Computed values

orthorhombic Zn4CdS5 [#44] by PET-OMAD-S (machine-learned potential) -> volume per atom 20 Å3/atom
orthorhombic Co2MoNbSi2 [#31] by PBEsol -> density of states N(E) averaged over approximately E_F ± 0.4 eV 0.634 states/eV per atom, alloy formation enthalpy from the Pnma parent compounds NbCoSi and MoCoSi -4.544 meV/atom
orthorhombic In2Ag3Au8 [#65], neutral H at an interstitial site, 26-atom cell, from the pure elements by r2SCAN -> E_f 0.6 eV
monoclinic Pd10Mn [#12], (001) facet, 5.9 Å film by GAM -> net magnetization 0.5 Bohr magnetons per atom
monoclinic Al3LaO6 [#15], (001) facet, 5.4 Å film by HSE06 -> VBM depth below vacuum 6.3 eV
La3InSn3 [C2/m], (001) surface, 14.7 Å film by PBEsol -> surface energy 0.9 J m⁻²
tetragonal AgPt2Se4 [#141] by r2SCAN -> density of states N(E) averaged over approximately E_F ± 0.4 eV 0.461 states/eV per atom
alpha-VSr2O4, Ru substituting for vanadium, 1 in 5 by r2SCAN (remark: doubtful) -> density of states N(E) averaged over approximately E_F ± 0.4 eV 0.218 states/eV per atom, spin polarization near E_F 93.29 %, net spin magnetization integrated over the cell 2 μ_B, highest spin moment of any atom 0.631 μ_B
tetragonal Y4CSn2 [#139], (100) facet, 7.1 Å film by HISS -> calculated energy gap 0.0 eV
Mg2SeTe [I-42d], (110) surface, 17.5 Å film by HSE06 -> average distance from each atom to its closest neighbor 2.609 Å, film thickness (nucleus to nucleus) 15.82 Å, minimum nearest-neighbour distance 2.489 Å
monoclinic Ga2AlLi3O6 [#12], Ni substituting for Li (site 2 of 2), 1 in 12 by HSE06 -> calculated occupied-unoccupied gap 1.975 eV, net spin magnetization integrated over the cell 1 μ_B, highest spin moment of any atom 0.943 μ_B
trigonal GaInTe2 [#156], freestanding sheet, 2 layers by r2SCAN+rVV10 (remark: doubtful) -> E_vac − E_CBM 4.0 eV